We ran r2SCAN+rVV10 on the reaction Hf(NO3)4 → HfN4O12* (with its ring open) at a full inhibitor layer of aniline (bound by aniline → C6H6N* + ½ H2; 5.4 per nm²) on clean Cu(111) surface (1.48 nm² supercell) (remark: not checked against measurements; a surface atom is drawn up, over an unknown barrier; an unconfirmed saddle; its electronic state is in doubt) and found that its transition-state energy (relative to the separated reactants) is 0.96 eV and its activation barrier (from the adsorbed state) is 1.45 eV.
When the reaction MoOCl4 → MoOCl3* + Cl* on clean Ir(111) surface (1.02 nm² supercell) is calculated with optB88-vdW//r2SCAN+rVV10 (remark: r2SCAN+rVV10 missed its lab check on barriers; other bonds change too), the transition-state energy (relative to the separated reactants) is -2.56 eV.
We ran RPBE//r2SCAN+rVV10 on the reaction N-H* + Si2Cl6 → N-SiCl3* + SiHCl3 (first ligand exchange; SiCl3 = trichlorosilyl) on β-Si₃N₄(0001) with 6.0 surface NH₂ and 6.0 surface NH species per square nanometre (1.50 nm² surface cell) (remark: r2SCAN+rVV10 missed its lab check on barriers; a higher saddle may lie on the way) and found that its transition-state energy (relative to the separated reactants) is 2.18 eV and its reverse barrier (from the adsorbed products) is 2.19 eV.
We ran r2SCAN+rVV10 on the reaction [C6H7N]* + MoCl5 → [C6H7N]·MoCl5 at a full inhibitor layer of aniline (bound by aniline → C6H6N* + H*; 1.7 per nm²) on bare amorphous HfO2 (1.19 nm² cell) (remark: not checked against measurements; one patch of a glass that a learned potential made) and found that its transition-state energy (relative to the separated reactants) is -1.12 eV, its activation barrier (from the adsorbed state) is 1.47 eV and its reaction energy (from the separated reactants to the separated products) is 1.03 eV.
We ran HSE06-D3(BJ)//r2SCAN+rVV10 on the reaction O-[C3H9Si]* + MoO2Cl2 → O-MoOCl2(O[C3H9Si])* at a full inhibitor layer of (dimethylamino)trimethylsilane (bound by SiMe3(NMe2) + H* → SiC3H9* + C2H7N; 2.7 per nm²), less one molecule per cell, on amorphous Al₂O₃ film surface with an areal OH density of 7.2/nm² (1.11 nm² supercell) (remark: not checked against measurements; from a constrained structure, not a true saddle; one patch of a glass that a learned potential made; the slab has a lower form) and found that its transition-state energy (relative to the separated reactants) is 0.14 eV and its activation barrier (from the adsorbed state) is 1.72 eV.
When the reaction [C5H9O2]* + HfCp(NMe2)3 → NMe2* + [C5H9O2]Hf(C5H5)(NMe2)2* (HfCp(NMe2)3 = (cyclopentadienyl)tris(dimethylamido)hafnium) at a full inhibitor layer of pivalic acid (bound by tBuCOOH → C5H9O2* + ½ H2; 3.8 per nm²) on clean Ru(0001) surface (1.57 nm² supercell) is calculated with r2SCAN+rVV10 (remark: not checked against measurements; from a constrained structure, not a true saddle), the transition-state energy (relative to the separated reactants) is 3.47 eV and the activation barrier (from the adsorbed state) is 4.11 eV.
We ran optB88-vdW//r2SCAN+rVV10 on the reaction [C4H7O]* + Mo(CO)6 → [C4H7O]Mo(CO)5* + CO at a full inhibitor layer of butanal (bound by butanal → C4H7O* + ½ H2; 5.9 per nm²) on clean Mo(110) surface (1.54 nm² supercell) (remark: not checked against measurements; from a constrained structure, not a true saddle) and found that its transition-state energy (relative to the separated reactants) is 3.36 eV and its activation barrier (from the adsorbed state) is 3.96 eV.
When the reaction Ru(chd)(CO)3 → Ru(chd)(CO)2* + CO (Ru(chd)(CO)3 = tricarbonyl(1,3-cyclohexadiene)ruthenium) at a full inhibitor layer of acetic acid (bound by AcOH + OH* → C2H3O2* + H2O; 3.4 per nm²) on amorphous SiO₂ film surface with an areal OH density of 4.1/nm² (1.45 nm² supercell) is calculated with HSE06-D3(BJ)//r2SCAN+rVV10 (remark: not checked against measurements; one patch of a glass that a learned potential made; the slab has a lower form), the transition-state energy (relative to the separated reactants) is 0.89 eV, the activation barrier (from the adsorbed state) is 1.64 eV, the shift of the transition-state energy by the inhibitor (inhibited less uninhibited surface, each at its best site) is 0.10 eV, the reaction energy (from the separated reactants to the adsorbed products) is 0.68 eV and the reaction energy (from the separated reactants to the separated products) is 0.97 eV.
We ran r2SCAN+rVV10 on the reaction B-N + HF → B-F + H-N of one molecule with one B-N bond in amorphous SiBCN network in which 8% of the atoms are hydrogen (simulation cell Si28B24N54C8H10) (at one 1.51 Å bond picked as typical, with the attacked B bonded to 2 N and 1 C, and the leaving N to 1 B and 2 Si at angles of 124° and 140° to the bond) (remark: barely checked against measurements; the glass is a bond-switching model; this glass's gap and easiest reactions may be those of defects; probably about 0.2 eV too low, to judge by coupled cluster on molecules; the attacked bond doesn't fully break) and found that its transition-state energy (relative to the free gas and the empty glass) is 0.68 eV and its activation barrier (from the molecule's lowest state beside the bond) is 0.45 eV.
We ran rev-vdW-DF2//r2SCAN+rVV10 on the reaction [C2H3O2]* + Hf(OtBu)4 → OtBu* + [C2H3O2]Hf(OtBu)3* (Hf(OtBu)4 = tetrakis(tert-butoxo)hafnium) at a full inhibitor layer of acetic acid (bound by AcOH → C2H3O2* + ½ H2; 7.4 per nm²), less one molecule per cell, on bare W(110) (1.48 nm² cell) (remark: not checked against measurements; from a constrained structure, not a true saddle) and found that its transition-state energy (relative to the separated reactants) is 6.45 eV and its activation barrier (from the adsorbed state) is 6.97 eV.
When the reaction Ru(EtCp)2 → C14H17Ru* + H* (by C-H scission; Ru(EtCp)2 = bis(ethylcyclopentadienyl)ruthenium) at a full inhibitor layer of 3-hexyne (bound by hexyne → C6H9* + ½ H2; 3.4 per nm²), less one molecule per cell, on clean Co(0001) surface (1.47 nm² supercell) is calculated with rev-vdW-DF2//r2SCAN+rVV10 (remark: not checked against measurements), the transition-state energy (relative to the separated reactants) is 0.26 eV, the activation barrier (from the adsorbed state) is 0.98 eV, the shift of the transition-state energy by the inhibitor (inhibited less uninhibited surface, each at its best site) is 0.65 eV and the reaction energy (from the separated reactants to the adsorbed products) is -0.17 eV.
When the reaction [C2H5O]* + MoCl5 → Cl* + [C2H5O]MoCl4 at a full inhibitor layer of ethanol (bound by EtOH → C2H5O* + ½ H2; 6.7 per nm²) on clean (100)-oriented TiN surface (1.78 nm² supercell) is calculated with rev-vdW-DF2//r2SCAN+rVV10 (remark: not checked against measurements; from a constrained structure, not a true saddle), the transition-state energy (relative to the separated reactants) is 0.98 eV.